DFT results

With linear response in PBEsol, we obtain for the calcium lanthanum aluminum silicide CaLaAl2Si2 in P-6m2 an electron-phonon coupling λ of 0.75. With DFT (r2SCAN), we obtain for the calcium chromium selenide CaCr2Se4 in P2/m a formation energy of -1.23 eV per atom. With DFT-PBEsol, we obtain for 2H-TaLiS2 in P6_3/mmc (temperature: 300) a share of the heat-carrying phonons' scattering that is by four-phonon collisions at 300 K by the Boltzmann equation in PBEsol of 7 % and a free path beyond which half of the heat is carried at 300 K by the Boltzmann equation in PBEsol of 57.8 nm. With r2SCAN+rVV10, we obtain for Pd3P2Se6S2 in P-3m1 a lowest optical vibration at Γ of 61 cm⁻¹, a highest vibration at Γ, with the longitudinal shift of 729 cm⁻¹ and a least principal static permittivity of 7.74. Calculations on YCuZnP2 in P3m1 with r2SCAN, of the electrons alone, at long wavelengths yield a refractive index of 3.950 and a birefringence of 0.167. With DFT (r2SCAN), we obtain for CsTaB2O6 in R-3m a formation energy of -2.77 eV per atom. With hybrid DFT (HSE06), we obtain for vacancy-ordered double perovskite PdRb2Br6 a calculated band gap of 1.29 eV. With DFT (r2SCAN), we obtain for the sodium strontium nickel nitride NaSrNi2N2 in Pmmm a density of 4.43 g/cm³, an energy above competing phases of 44 meV/atom, a cohesive energy of 3.97 eV/atom and a states at Fermi level of 0.34 per eV per atom. Calculations on TlRb2SbO3 in P2_13 with DFT (r2SCAN) yield a formation energy of -1.47 eV per atom. Calculations on ZrBa2PoO6 in Fm-3m with DFT (r2SCAN) yield a formation energy of -2.75 eV per atom. With hybrid DFT (HSE06), we obtain for PdCs3ClF4 in Cmcm a calculated band gap of 4.10 eV. Calculations on Zr2MgI4Cl2 in P-3m1 (temperature: 300) with Boltzmann equation in PET-MAD, on a structure that the potential relaxed and DFT didn't yield a share of the lattice thermal conductivity that is tunnelling between modes at 300 K by the Boltzmann equation in a learned potential of 1 %, a share of the heat-carrying phonons' scattering that is by four-phonon collisions at 300 K by the Boltzmann equation in a learned potential of 5 % and a free path beyond which half of the heat is carried at 300 K by the Boltzmann equation in a learned potential of 50.6 nm. With DFT (r2SCAN), we obtain for Sc2Hf3Ti7N12 in Cmmm a formation energy of -1.95 eV per atom. Calculations on LaAcO2Te in P4/mmm (temperature: 300) with DFT (r2SCAN) yield a lattice thermal conductivity in its best direction at 300 K by the Boltzmann equation in r2SCAN of 8.53 W/(m K), a lattice thermal conductivity in r2SCAN at 300 K in the worst direction of 1.97 W/(m K), a ratio of the lattice thermal conductivity in r2SCAN at 300 K in the best direction to that in the worst of 4.3, a mean lattice thermal conductivity with one isotope of each element at 300 K by the Boltzmann equation in r2SCAN of 6.46 W/(m K), a mean width of the phonons, as a share of their frequency, in r2SCAN at 300 K of 1.5 % and a share of the lattice thermal conductivity that is tunnelling between modes at 300 K by the Boltzmann equation in r2SCAN of 3 %. With DFT (r2SCAN), we obtain for the tantalum nickel hydride Ta2NiH2 in I4cm (spin polarisation off) a formation energy of -0.24 eV per atom. With r2SCAN+rVV10, we obtain for ordered ZrNI0.5Cl0.5 in C2/m a net magnetic moment of 0.00 μB per atom. With hybrid DFT (HSE06), we obtain for Sc4OSe5 in C2/m a calculated band gap of 1.24 eV. Calculations on ordered ZnSn0.5Si0.5Sb2 in I-4 with DFT (r2SCAN) yield a volume of 29.4 Å³ per atom. With r2SCAN+rVV10, we obtain for CsSCN in Pnma a net magnetic moment of 0.00 μB per atom. Calculations on intermetallic LaMgCd2 in Fm-3m with DFT (r2SCAN) yield a volume of 25.6 Å³ per atom. Calculations on Y3GeC in Pm-3m with DFT (r2SCAN) yield a volume of 22.2 Å³ per atom. Calculations on CuScSe2 in P3m1 with DFT (r2SCAN) yield a net magnetic moment of 0.00 μB per atom. With DFT (r2SCAN), we obtain for the gold chromium selenide AuCrSe4 in P2/m a density-of-states mass of the electrons of 2.23 mₑ, an electron mass in the lightest direction of 0.45 mₑ, an electron mass in the heaviest direction of 3.11 mₑ, an electrons' distance to the next band at their edge of 0.59 eV, a density-of-states mass of the holes of 0.54 mₑ and a hole mass in the lightest direction of 0.37 mₑ. With DFT (r2SCAN), we obtain for half-Heusler ZnNiSb a phonon-limited resistivity at 300 K along the best direction in r2SCAN of 7.72 μΩ cm, a ratio of the highest to the lowest resistivity by direction in r2SCAN of 1, a phonon-limited resistivity at 77 K by Ziman's formula of 1.28 μΩ cm, a rise of the phonon-limited resistivity with temperature at 300 K in r2SCAN of 0.36 % per K, a Drude lifetime of the electrons at 300 K in r2SCAN of 13.8 fs and a plasma energy in r2SCAN of 6.78 eV. With DFT (r2SCAN), we obtain for the bismuth gallium rhenium oxide Bi2GaReO8 in Pm a formation energy of -1.64 eV per atom. Calculations on NaSi5BO12 in P2_1 with r2SCAN+rVV10 yield a static dielectric constant of 4.1. Calculations on Zn10Cs2P3Br13 in Pc with r2SCAN+rVV10 yield a volume of 28.4 Å³ per atom. Calculations on the potassium palladium chloride K2PdCl4 in P4/mmm with r2SCAN, of the electrons alone, at long wavelengths yield a birefringence of 0.157 and a refractive index of 1.654. In the lab, it shows a refractive index of 1.522 (least principal value). With DFT (r2SCAN), we obtain for the lead lanthanum gallium sulfide PbLaGaS4 in P2_1 a calculated band gap of 2.66 eV. With r2SCAN+rVV10, we obtain for Ti2CdSi2N5 in R-3m a density of 4.80 g/cm³, a cohesive energy of 5.85 eV/atom and a states at Fermi level of 0.18 per eV per atom. With r2SCAN+rVV10, we obtain for the sodium bismuth fluoride NaBiF6 in R-3 a density of 4.88 g/cm³, an energy above competing phases of -69 meV/atom and a cohesive energy of 3.49 eV/atom. Calculations on the lanthanum gallium tungsten oxide LaGaWO6 in P312 with hybrid DFT (HSE06) yield a calculated band gap of 4.23 eV.